{"compound": "Mn3FeAl4", "space_group": "P4/mmm, No. 123", "system": "biaxial ε∥ = +1.5%, (110) plane", "method": "DFT-PBEsol", "lowest optical phonon at the zone centre (negative if imaginary) [cm⁻¹]": 119.9}
{"compound": "LaOsH6", "space_group": "R-3m, No. 166", "method": "DFT-PBEsol", "lowest optical phonon at the zone centre (negative if imaginary) [cm⁻¹]": -995.0}
{"compound": "ordered Cs0.5Rb0.5CdP", "space_group": "P4mm, No. 99", "system": "biaxial ε∥ = +0.8%, (001) plane", "method": "PBEsol0+SOC", "lowest optical phonon at the zone centre (negative if imaginary) [cm⁻¹]": 63.50}
{"compound": "CaGaInS4", "space_group": "P4/nbm, No. 125", "method": "DFT-r2SCAN", "lowest optical phonon at the zone centre (negative if imaginary) [cm⁻¹]": 40.28, "mean electronic relative permittivity": 5.412, "long-wavelength refractive index (mean over directions)": 2.326, "birefringence (extraordinary less ordinary index)": 0.279}
{"compound": "V2Al", "space_group": "I4/mmm, No. 139", "method": "HSEsol", "lowest optical phonon at the zone centre (negative if imaginary) [cm⁻¹]": 290.8}
{"compound": "TiTa2SiC4", "space_group": "P3m1, No. 156", "method": "DFT-r2SCAN", "lowest optical phonon at the zone centre (negative if imaginary) [cm⁻¹]": 67.11}
{"compound": "MgHg3RhNi", "space_group": "C2/m, No. 12", "system": "at 12 gigapascals", "method": "MACE-MPA-0 (machine-learned potential)", "lowest optical phonon at the zone centre (negative if imaginary) [cm⁻¹]": -26.16}
{"compound": "Cs3RbTe2", "space_group": "P-4m2", "system": "+1.5% biaxial strain in the (001) plane", "method": "vdW-DF3-opt1", "lowest optical phonon at the zone centre (negative if imaginary) [cm⁻¹]": 37.15}
{"compound": "CsZnAs", "space_group": "C2/m", "system": "at 2 GPa", "method": "DFT-PBEsol", "lowest optical phonon at the zone centre (negative if imaginary) [cm⁻¹]": 42.34}
{"compound": "YNiCuZn", "space_group": "R3m, No. 160", "method": "DFT-r2SCAN", "lowest optical phonon at the zone centre (negative if imaginary) [cm⁻¹]": 95.11}
{"compound": "MgCd4Se5", "space_group": "I-4", "method": "DFT-r2SCAN", "lowest optical phonon at the zone centre (negative if imaginary) [cm⁻¹]": 48.92, "mean lattice thermal conductivity at 300 K [W/(m K)]": 4.933, "lattice thermal conductivity across the c axis at 300 K [W/(m K)]": 5.061, "mean lattice thermal conductivity at 300 K with a single isotope of each element [W/(m K)]": 5.005}
{"compound": "SrNa2SiSSe3", "space_group": "Cm, No. 8", "method": "MACE-MPA-0 (machine-learned potential)", "lowest optical phonon at the zone centre (negative if imaginary) [cm⁻¹]": 58.07}
{"compound": "tetragonal BTO", "space_group": "P4mm, No. 99", "system": "biaxial ε∥ = -1.6%, (110) plane", "method": "DFT-r2SCAN", "lowest optical phonon at the zone centre (negative if imaginary) [cm⁻¹]": -120.5, "mean electronic relative permittivity": 5.601, "long-wavelength refractive index (mean over directions)": 2.367, "experiment": "unstrained BaTiO3 (P4mm): electronic permittivity 5.8 (from n squared), refractive index 2.365 (at 546 nm)"}
{"compound": "CaRhSi", "space_group": "P4/nmm, No. 129", "method": "DFT-PBEsol", "lowest optical phonon at the zone centre (negative if imaginary) [cm⁻¹]": 163.2}
{"compound": "ordered AlP0.25As0.5Sb0.25", "space_group": "Pmm2, No. 25", "method": "DFT (LDA)", "lowest optical phonon at the zone centre (negative if imaginary) [cm⁻¹]": 66.95}
{"compound": "GeSi11C2", "space_group": "R3m", "system": "-2.4% uniaxial strain along [0001], other dimensions held", "method": "DFT-r2SCAN", "lowest optical phonon at the zone centre (negative if imaginary) [cm⁻¹]": 61.60}
{"compound": "LaGa6Al", "space_group": "P4/mmm, No. 123", "method": "PET-MAD-S 1.6 (machine-learned potential)", "lowest optical phonon at the zone centre (negative if imaginary) [cm⁻¹]": 10.61}
{"compound": "NbCu2", "space_group": "Immm", "method": "SOGGA", "lowest optical phonon at the zone centre (negative if imaginary) [cm⁻¹]": 127.7}
{"compound": "CaMgZn2Ga", "space_group": "I-4m2", "method": "SG4", "lowest optical phonon at the zone centre (negative if imaginary) [cm⁻¹]": 98.22}
{"compound": "ordered KZnAs0.5Sb0.5", "space_group": "P-6m2, No. 187", "method": "DFT-PBEsol", "lowest optical phonon at the zone centre (negative if imaginary) [cm⁻¹]": 42.37}
{"compound": "MnIr5", "space_group": "Cmmm, No. 65", "method": "MACE-MPA-0 (machine-learned potential)", "lowest optical phonon at the zone centre (negative if imaginary) [cm⁻¹]": 98.30}
{"compound": "NbPt2Ni", "space_group": "I-4m2, No. 119", "method": "PET-OMat-S (machine-learned potential)", "lowest optical phonon at the zone centre (negative if imaginary) [cm⁻¹]": 122.6}
{"compound": "ordered Sr0.5Ca0.5AuGa", "space_group": "P-3m1, No. 164", "system": "uniaxially strained by +1.5% along [1-100], zero transverse strain", "method": "DFT-PBEsol", "lowest optical phonon at the zone centre (negative if imaginary) [cm⁻¹]": 55.54}
{"compound": "Sc2AgGa3", "space_group": "Pmm2", "method": "DFT-HSE06", "lowest optical phonon at the zone centre (negative if imaginary) [cm⁻¹]": 81.25}